{"formula": "NH₂/H-terminated AlN(101̄0) (one NH₂ on each top-layer Al, one H on each top-layer N)", "case": "Al atom (in AlCl2; bonded to 2 Cl, and to 2 N of the surface) of the adsorbed product of the step N-H* + AlCl3 → N-AlCl2* + HCl, θ = 1.08 nm⁻²", "xc": "r²SCAN+rVV10", "remark": "the product may have lower forms", "length of the Al–Cl bond [Å]": 2.16, "length of the shortest bond from aluminum to surface nitrogen [Å]": 1.88, "maximum Al–N bond distance to the substrate [Å]": 1.90, "vertical position with respect to the top non-H surface atom prior to adsorption [Å]": 0.1}
{"formula": "isolated neutral K–Sc diatomic system", "case": "lowest-lying state found, measured from the free-atom dissociation limit", "xc": "scalar-relativistic MP2", "remark": "not checked against measurements", "pair potential V(r) at r = 0.2 Å [eV]": 7757.1, "pair potential V(r) at r = 0.25 Å [eV]": 4986.7, "pair potential V(r) at r = 0.3 Å [eV]": 3290.8, "pair potential V(r) at r = 0.35 Å [eV]": 2254.9, "pair potential V(r) at r = 0.4 Å [eV]": 1603.0, "pair potential V(r) at r = 0.45 Å [eV]": 1170.5}
{"formula": "OH-terminated amorphous HfO₂ (6.7 OH nm⁻²)", "case": "reaction [C4H12NSi]* + Ru(tmm)(CO)3 → [C4H12NSi]Ru(tmm)(CO)2* + CO (Ru(tmm)(CO)3 = tricarbonyl(trimethylenemethane)ruthenium) at a full inhibitor layer of bis(dimethylamino)dimethylsilane (bound by SiMe2(NMe2)2 + H* → SiC4H12N* + C2H7N; 1.7 per nm²), supercell area 1.19 nm², p_gas = 10 Pa", "xc": "transition-state theory on ωB97M-V//r²SCAN+rVV10", "remark": "not checked against measurements; an unconfirmed saddle; one patch of a glass that a learned potential made; with estimated vibrations", "base-10 logarithm of the per-site net rate in s⁻¹ at 150 °C, assuming no competing reactions": -16.1, "base-10 logarithm of the per-site net rate in s⁻¹ at 250 °C, assuming no competing reactions": -13.1, "base-10 logarithm of the per-site net rate in s⁻¹ at 350 °C, assuming no competing reactions": -11.1}
{"formula": "gaseous GaH2(NEtMe)", "case": "name: (ethylmethylamido)dihydridogallium", "xc": "binary-encounter-Bethe (BEB) theory on Hartree-Fock orbitals with an ωB97M-V threshold", "remark": "not checked against measurements", "maximum total electron-impact ionization cross section [Å²]": 14.1, "energy of the electron-impact ionisation cross-section maximum [eV]": 75}
{"formula": "gaseous SnMe2(OH)2", "case": "name: dihydroxodimethyltin", "xc": "ωB97X-D3(BJ)", "Sn Hirshfeld charge [e]": 0.66, "Hirshfeld group charge of each methyl ligand [e]": -0.07, "Hirshfeld q(OH) per ligand [e]": -0.26}
{"formula": "α-cristobalite SiO2(101) with 4.9 single silanols per nm²", "case": "etch step (*NH)2(*O)SiF + HF(g) + H2O(g) → (*NH)(*O)SiF2···*NH2 + H2O(g) (HF adding across the Si-N back bond, with H2O as the proton's relay; NH in place of two of the site's O neighbours), 1.63 nm² cell", "xc": "r²SCAN+rVV10", "remark": "this method missed its lab check on barriers", "forward activation barrier starting from the adsorbed reactant [eV]": 0.86, "E_TS − E_separated reactants [eV]": -0.45, "energy barrier of the back reaction from the adsorbed products [eV]": 0.57}
{"formula": "hafnon (hafnium silicate)", "case": "substitutional Cu on the Hf site (Cu_Hf), lowest formation energy configuration for each q", "xc": "DD-r²SCAN", "remark": "not checked against measurements", "lowest diagonal component of the elastic dipole tensor in its principal axes, for charge state -3 and a Fermi level at the valence band edge (positive if it swells the crystal) [eV]": 13.0, "middle principal elastic dipole moment at charge -3, Fermi level at VBM (sign convention: positive expands the crystal) [eV]": 13.0, "largest principal value of the elastic dipole tensor in charge state -3 with the Fermi level at the VBM (positive for lattice expansion) [eV]": 21.2}
{"formula": "hexagonal zirconium (Zr)", "sg": "P6₃/mmc", "case": "Si in solid solution", "xc": "optB86b-vdW on r²SCAN geometries", "remark": "the same calculation in r2SCAN missed its lab check", "equilibrium activation enthalpy of interstitial diffusion, with its most stable site as the zero of energy [eV]": 1.88}
{"formula": "Ga-Zn-O in the amorphous phase (Ga:Zn at. ratio 5:1)", "case": "Zn atom (bonded to 5 O; 3.70 Å from the defect) at an O vacancy (charge 0; the missing O was bonded to 3 Ga; nearest metals Ga at 1.5 Å, Ga at 1.9 Å, Ga at 2.5 Å, Ga at 3.1 Å and Ga at 3.5 Å)", "xc": "r2SCAN", "remark": "not checked against measurements; a learned potential made the glass; with the core hole its sign may differ", "initial-state contribution to the Zn 1s binding energy shift from the average over Zn atoms in the defect-free film [eV]": -0.45, "initial-state contribution to the Zn 1s binding energy shift, referenced to the same atom with no defect present [eV]": 0.00}
{"formula": "4-layer stack of BN in Ab Ba Ac Ca stacking", "case": "stacking written from the bottom layer up, anion sites capitalized", "xc": "LDA", "remark": "not checked against measurements", "atom-averaged electrostatic potential of layer 2 minus that of layer 1 (counting from the bottom) [mV]": 19.5, "atom-averaged electrostatic potential of layer 3 minus that of layer 2 (counting from the bottom) [mV]": 143.2, "atom-averaged electrostatic potential of layer 4 minus that of layer 3 (counting from the bottom) [mV]": -12.8}
{"formula": "3C-SiC", "sg": "F-43m", "case": "interstitial Cl, charge +1", "xc": "PBEsol (partly with r²SCAN force constants) + T-matrix", "remark": "not checked against measurements; the defect's scattering is probably a little low; a weak resonance can come from the cell's size; from a small supercell, whose images affect the defect strongly", "resonance frequency for phonon scattering [THz]": 4.4}
{"formula": "amorphous phase of In-Ga-Zn-O with 4:1:1 cation stoichiometry", "case": "O atom (bonded to 3 In and 1 Ga; 2.83 Å from the defect) at an O vacancy (charge +2; the missing O was bonded to 3 In and 1 Zn; nearest metals In at 2.4 Å, In at 2.4 Å, In at 2.5 Å, Zn at 2.5 Å and Zn at 3.2 Å)", "xc": "LAK on r²SCAN geometries", "remark": "such values missed their lab check; a learned potential made the glass", "C_Q(¹⁷O) [MHz]": -2.62}